DFT results

DFT (r2SCAN) gives Ti-substituted Al<sub>0.75</sub>Sc<sub>0.25</sub>N in the zinc blende structure, 18.8% of cation sites, charge-balanced by empty cation sites (6.25% of cation sites) (unstressed, disorder represented by a single Al<sub>24</sub>Sc<sub>12</sub>Ti<sub>9</sub>N<sub>48</sub> quasirandom cell) (remark: the same calculation in HSE06 missed its lab check) a calculated band gap (counting any defect levels) of 1.80 eV.
DFT (r2SCAN) gives a single Ba impurity in carbon-doped silicon oxide (SiCOH) with 25% CH<sub>2</sub> bridging (q = 0, average of the lowest-energy sites of the cells) (remark: not checked against measurements; the glass is a bond-switching model) a solution energy (against bulk Ba) of -0.31 eV and a solution energy (against a free Ba atom) of -2.33 eV.
LAK on r²SCAN geometries predicts that a Zn atom (bonded to 5 O; to 4 O without the defect; 2.63 Å from the defect) at interstitial H (charge +1; as a hydroxyl; nearest metals Ga at 2.5 Å, Zn at 2.5 Å, Zn at 2.5 Å, Zn at 2.6 Å and Zn at 2.9 Å) in amorphous mixed oxide of indium, gallium and zinc in the atomic proportions 1:1:4 (remark: such values missed their lab check; a learned potential made the glass) has a quadrupole coupling C_Q of ⁶⁷Zn of 19.0 MHz.
rev-vdW-DF2 predicts that the reaction 3 MoO2F2(g) + 4 CH3CH2OH(g) → Mo(s) + 2 MoOF3(g) + 8 CO(g) + 12 H2(g) (remark: this method missed its lab check, putting depositions too far uphill) has an electronic reaction energy of 16.76 eV, a reaction free energy with each gas at 1 bar (200 °C) of 4.26 eV, a reaction free energy with each gas at 1 bar (300 °C) of 2.24 eV and a reaction free energy with each gas at 1 bar (400 °C) of 0.20 eV.
r²SCAN ΔSCF on HSE06 geometries predicts that a Hf atom (bonded to 6 O at 2.01 to 2.20 Å; 5.8 Å into the amorphous HfO2 from the interface) in a stack of In-terminated InP(001)/HfO<sub>2</sub> heterostructure (remark: atoms' shifts narrowly missed their lab check; one small model of the interface; the frozen core made Hf's shifts 21% too large in test molecules) has a core-level Hf 4f binding-energy shift (relative to the mean line inside the amorphous HfO2) of 0.01 eV.
optB88-vdW//rev-vdW-DF2 predicts that Ir(C2H4)Cl2 adsorbed on Ir(111) (remark: the same calculation in rev-vdW-DF2 missed its lab check; some starts fell apart, so it may be short-lived) has a formation energy (against Ir(s), CH4(g), HCl(g) and H2(g)) of 0.31 eV.
r²SCAN+rVV10 gives the reaction WCl5 → WCl4* + Cl* at a full inhibitor layer of aniline (bound by aniline → C6H6N* + ½ H2; 4.5 per nm²) on TiN(100) (clean surface) (1.78 nm² periodic slab model) (remark: not checked against measurements) a reaction energy (from the separated reactants to the adsorbed products) of -0.55 eV.
LC-ωPBE-D3(BJ)/SMD//B3LYP-D4 predicts that Ge–Sn bond cleavage in GeH<sub>2</sub>(OH)-SnH<sub>3</sub> (a cluster model of GeSn) by HF<sub>2</sub>⁻ in aqueous solution (3 additional explicit water molecules, 1 M etchant, direct pathway without adduct formation) (remark: this method missed its lab check) has a Gibbs energy barrier at 25 °C (largest rise from the reactants or any minimum reached first) of 121.2 kJ/mol and a log10 of the Eyring rate per bond in s⁻¹ (25 °C, 1 mol/L of etchant) of -8.4.
r²SCAN+rVV10 gives Sc,Nb-codoped polar orthorhombic ZrO<sub>2</sub> (Pca2₁) with 6.25% Sc and 6.25% Nb on the cation sites (zero external stress, single Zr<sub>28</sub>Sc<sub>2</sub>Nb<sub>2</sub>O<sub>64</sub> SQS cell, concerted ferroelectric switching via tetragonal geometry) (remark: not checked against measurements) a switching barrier of 40.2 meV per formula unit, an energy of the reversed state relative to the start, with the dopants left in place of -0.4 meV per formula unit and a spontaneous polarization (half the charge switched along c) of 54.2 μC/cm².
DFT (r2SCAN) gives an O atom (bonded to 1 In, 1 Ga and 2 Zn; 3.29 Å from the defect) at interstitial H (charge +1; as a hydroxyl; nearest metals Zn at 2.3 Å, Ga at 2.4 Å, Zn at 2.8 Å, Zn at 2.9 Å and Zn at 3.1 Å) in amorphous InGaZnO4 of low density (5.53 g/cm³) (remark: such values missed their lab check; a learned potential made the glass; the sign means little, as η is near 1) a quadrupole coupling C_Q of ¹⁷O of 2.66 MHz and a field-gradient asymmetry η of 0.94.
PBEsol on HSE06 geometries gives N<sub>Al</sub> in wurtzite AlN (P6<sub>3</sub>mc) (charge -1, spin 1/2, about Cs symmetry, nucleus: Al with 4 N at 1.89 to 1.90 Å, 5.89 Å from the atom with the most spin, mean of 2 alike) (remark: the isotropic part lacks core polarization) an isotropic ²⁷Al hyperfine coupling a of 3.31 MHz and an axial ²⁷Al hyperfine coupling b (A∥ = a + 2b) of 0.28 MHz.
a collision-limit estimate on ωB97M-V//PBE0-D3(BJ) predicts that the gas-phase reaction [AlMe2(SH)]2 → 2 AlMe2(SH) (remark: not checked against measurements) has a log10 of an upper bound on the high-pressure rate constant in s⁻¹ (200 °C) of 3.3, a log10 of an upper bound on the high-pressure rate constant in s⁻¹ (300 °C) of 6.2 and a log10 of an upper bound on the high-pressure rate constant in s⁻¹ (400 °C) of 8.2.
hybrid DFT (HSE06) gives Ba<sub>2</sub>Bi (I4/mmm) (r2SCAN lattice parameters and atomic positions) (remark: without dispersion, so weakly bound layers or chains may lie too far apart) a product ρλ of resistivity and mean free path (constant mean free path, along a) of 44.6 ×10⁻¹⁶ Ω m², a product ρλ of resistivity and mean free path (constant mean free path, along c) of 682 ×10⁻¹⁶ Ω m² and a product ρλ of resistivity and mean free path (constant mean free path, from the conductivity's mean over directions) of 64.8 ×10⁻¹⁶ Ω m².
RPBE + transition-state theory with a kT/h prefactor gives a near-interface Si dangling bond backed by three C, SiO<sub>2</sub> on the polar faces of 4H-SiC, model 3 (0.6 Å into the 4H-SiC from interface 1, the Si face, (0001), of 4H-SiC against SiO2, total charge 0, reaction: Si-H → bare Si + H in a nearby bond) (remark: one path at one site in one model; the bonds that change differ from those named; the same calculation in HSE06 missed its lab check) a log10 of the zero-point-corrected forward rate per second (at 125 °C) of -39.4, a log10 of the zero-point-corrected forward rate per second (at 400 °C) of -17.8, a log10 of the zero-point-corrected reverse rate per second (at 125 °C) of 9.4 and a log10 of the zero-point-corrected reverse rate per second (at 400 °C) of 11.1.
ωB97M-V//PBE0-D3(BJ) predicts that the gas-phase reaction Ti(OMe)4 + H2O → Ti(OH)(OMe)3 + MeOH (remark: not checked against measurements) has a reaction enthalpy at 298 K of 8.9 kJ/mol, a Gibbs energy of reaction at 298 K and 1 bar of 1 kJ/mol, a Gibbs energy of reaction at 500 K and 1 bar of -6 kJ/mol and a Gibbs energy of reaction at 700 K and 1 bar of -13 kJ/mol.
rev-vdW-DF2 gives the formation of adsorbed Cp and H from adsorbed cyclopentadiene on the Al<sub>3</sub>Ti(110) slab terminated by aluminum a C-H distance in the transition state (breaking bond) of 1.45 Å, a magnitude of the transition state's imaginary frequency (rigid slab) of 1105 cm-1, a net Bader charge on the adsorbate in the transition state of -0.58 e and a zero-point correction to the forward barrier of -0.19 eV.
r²SCAN-D4//ωB97X-D3(BJ) gives the gas-phase ion-pair formation e⁻ + Fe(C2Me2)(CO)3 → Fe(C2Me2)(CO)2⁻ + CO⁺ + e⁻ (C2Me2: 2-butyne) (remark: not checked against measurements; the double hybrid and the other functionals disagree) a thermochemical threshold energy at 0 K of 13.89 eV.
r²SCAN+rVV10//rev-vdW-DF2 predicts that SiH3F adsorbed on Si-terminated Mo3Si(110) (remark: the same calculation in rev-vdW-DF2 missed its lab check on binding energies) has a harmonic free energy of adsorption at 10 Pa (200 °C) of -0.46 eV, a harmonic free energy of adsorption at 10 Pa (300 °C) of -0.21 eV and a harmonic free energy of adsorption at 10 Pa (400 °C) of 0.05 eV.
optB88-vdW//rev-vdW-DF2 predicts that the surface reaction CH<sub>3</sub>C(CH<sub>2</sub>)(O)C(CH)CH<sub>2</sub>* + O* ⟶ CH<sub>3</sub>C(CH)(O)C(CH)CH<sub>2</sub>* + OH* on the Ru(10-11) slab (remark: not checked against measurements) has a reaction energy (each species adsorbed separately) of 0.66 eV.
r²SCAN+rVV10 gives atomic N adsorbed on clean Ge(100)-p(2×2) with buckled dimers (coverage of 0.78 nm⁻²) (remark: the gap nearly closes, so it's sensitive to the cell and method; a bond of the surface opens) a shortest bond from adsorbate N to surface Ge of 1.81 Å.
r²SCAN+rVV10 on r²SCAN geometries gives iridium interstitial in hydrogenated silicon nitride glass (SiN:H), 20 at.% hydrogen (lowest-energy site per supercell, averaged over supercells) (remark: not checked against measurements; the glass is a bond-switching model; charge or spin leaves the guest in some cells; inside a band) a transition level above valence band (+3/+2) of -0.09 eV and a transition level above valence band (+2/+1) of -0.06 eV.
RPBE ΔSCF on r²SCAN+rVV10 geometries predicts that a Cl atom (bonded to 3 W of the surface; one of 2 alike) of reacted WCl5 (split into Cl3W (on W) and 2 × Cl (on W)) on bare W(110) (coverage 0.88 per nm²) (remark: not checked against measurements; other products may be lower) has a core-level Cl 2p3/2 binding-energy shift (relative to Cl bonded to H in gaseous HCl, after adding the adsorbate-free surface's work function) of -3.16 eV.
DFT (PBEsol) gives the band of the umbrella of CH3 bonded to N (mixed with the antisymmetric deformation of CH3 bonded to N; 4 modes per cell) at the reacting site after the step N-H* + SiMe2(NMe2)2 → N-SiMe(NMe2)2* + CH4 on β-Si3N4(0001) with 6.0 NH2 and 6.0 NH per nm² (1.5 nm² cell) (remark: not checked against measurements; the product may have lower forms; rough, from few k-points) an infrared intensity (per cell, summed over both in-plane directions) of 4.3 km/mol.
hybrid DFT (HSE06) gives oxygen vacancy with incorporated nitrogen near the interface between amorphous Al<sub>2</sub>O<sub>3</sub> and the amorphous InGa<sub>3</sub>Zn<sub>2</sub>O<sub>8</sub> beneath it (0.7 Å deep in a-Al<sub>2</sub>O<sub>3</sub>, measured from interface 1) (remark: one site in one model) a net spin moment (charge state +2) of 1 μB, a length of the N atom's shortest bond, to O (charge state +2) of 1.374 Å, an intrinsic atomic orbital (IAO) charge of the N atom (charge state +2) of -0.28 e and a largest Hirshfeld spin of one atom, on N (charge state +2) of 0.62 μB.
DFT (r2SCAN) predicts that As on the Si site at the (131) twin boundary in C54 TiSi<sub>2</sub> (most stable site, one solute atom per 0.73 nm², with a the shortest axis and c the longest) has a shortest As-Ti distance from the solute of 2.52 Å, a shortest As-Si distance from the solute of 2.63 Å, a Bader charge of the As solute of -1.07 e and a Voronoi volume of the As solute of 14.6 Å³.
CCSD(T)//ωB97X-D3(BJ) predicts that dissociative ionization of gaseous SnCl<sub>2</sub>(OH<sub>2</sub>) into SnCl(OH<sub>2</sub>) + Cl⁺ + 2 e⁻ by electron impact (remark: not checked against measurements) has a thermochemical threshold energy at 0 K of 17.05 eV.
r²SCAN ΔSCF on r²SCAN+rVV10 geometries gives a Mo atom (in Cl2MoO; bonded to O and 2 Cl, and to 2 Co of the surface) of the adsorbed product of the step MoO2Cl2 → MoOCl2* + O* on pristine Co(0001) (surface coverage 1.19 nm⁻²) (remark: its lab check passed, but had no case like this; its calibration, in a metal, may not carry over; the product may have lower forms; about the mean of a spin-split line; less sure for a transition metal in a compound) a core-level Mo 3d5/2 binding energy (from the Fermi level, calibrated to one measured line) of 228.88 eV.
rev-vdW-DF2 predicts that the reaction Ir(acac)2* → Ir(CH3C(O)CHC(CH2)O)(acac)* + H* on Si-terminated IrSi(011) (axes b < a < c) (acac: acetylacetonate) (remark: this method puts whole depositions too far uphill) has a reaction energy (each species adsorbed separately) of -0.10 eV.
rev-vdW-DF2 gives scission of surface-bound CHCHCCHC into surface-bound CHCCHC and CH on Ni(111) (remark: not checked against measurements) a reaction energy (each species adsorbed separately) of 0.18 eV.
transition-state theory on ωB97M-V//r²SCAN+rVV10 (no better than guessing on published processes) predicts that the initial uptake of MoO2Br2 with no inhibitor on native tungsten oxide, modeled as amorphous WO<sub>3</sub> with 4.1 OH groups per nm², relative to amorphous SiO<sub>2</sub> with 4.1 OH groups per nm² (at 10 Pa precursor) (remark: r2SCAN+rVV10 missed its lab check on sticking probabilities; first steps on ideal surfaces, not a film's selectivity; one patch of a glass that a learned potential made; the limits are for a further step that takes 1 s or no time; the slab has a lower form; this approach missed its lab check on selectivity) has a lower limit of log10 of the uptake rate on oxidised W over that on SiO2 (250 °C) of -0.2, a lower limit of log10 of the uptake rate on oxidised W over that on SiO2 (400 °C) of -0.1, a lower limit of log10 of the uptake rate on oxidised W over that on SiO2 (550 °C) of -0.1, a upper limit of log10 of the uptake rate on oxidised W over that on SiO2 (250 °C) of 3.0, a upper limit of log10 of the uptake rate on oxidised W over that on SiO2 (400 °C) of 2.4 and a upper limit of log10 of the uptake rate on oxidised W over that on SiO2 (550 °C) of 1.9.
rev-vdW-DF2 predicts that O in place of one Ti atom 4.2 Å below the Al-terminated γ-TiAl(110) surface (indices of the four-atom cell, O relaxes off the site) has a height of O above the clean surface's top atoms of -2.80 Å, a displacement of O from the lattice site of 1.87 Å, a distance from O to the nearest Ti of 2.03 Å, a distance from O to the nearest Al of 2.05 Å, a Bader charge of O of -1.57 e and a largest displacement of a host atom of 0.11 Å.
DFT (r2SCAN) predicts that yttrium and tantalum co-doped o-HfO<sub>2</sub> (Pbcn), dopant contents 12.5% Y and 12.5% Ta of cation sites (unstressed, disorder represented by a single Hf<sub>24</sub>Y<sub>4</sub>Ta<sub>4</sub>O<sub>64</sub> quasirandom cell) (remark: not checked against measurements) has an energy relative to the polar Pca21 phase of 2.8 meV per formula unit.